First-principles data

crystal & case & method & remark & formation energy with Fermi level at valence band top (charge 0) [eV] & formation energy with Fermi level in mid gap [eV] \\
\hline
CuAu-I Ga0.5Al0.5As & Sb(As) center, ordered alloy, under the most favorable growth conditions for the defect, Δμ_Sb = 0 eV and Δμ_As = -0.43 eV relative to the elemental phases & r2SCAN with HSE06 band edges & not checked against measurements & 0.39 & 0.39 \\